monoclinic ordered Na$_{0.5}$Li$_{0.5}$O$_2$ [C2] / r2SCAN / current spin polarization P (maximized over direction) 0.0 % / max. AM spin splitting 0.00 eV / average AM spin splitting 0.000 eV / energy of the lowest non-altermagnetic order relative to the lowest altermagnetic order -5.4 meV per magnetic atom
hexagonal VCsBr$_3$ [P6$_3$/mmc] / r²SCAN+U+rVV10 / magnetization M 0.00 μB per atom
rhombohedral InRbBr$_2$ [R$\bar{3}$m] / r²SCAN+rVV10 / formation enthalpy -1.31 eV atom⁻¹
trigonal Zn$_2$Au$_2$Eu$_3$As$_4$ [P$\bar{3}$m1] / r2SCAN / compression modulus 66 GPa
orthorhombic AlCdCsSe$_3$ [C222$_1$] / r2SCAN / V/N 33.4 Å3/atom
orthorhombic Cu$_2$Ti$_6$Te [Fmmm] / r²SCAN+rVV10 / magnetization M 0.00 μB per atom
tetragonal Ni$_2$LaSi$_2$ [I4/mmm] / r2SCAN / formation enthalpy -0.78 eV atom⁻¹
Hf3Ta2O11 [P21/c] / HSE06 / calculated bandgap 4.94 eV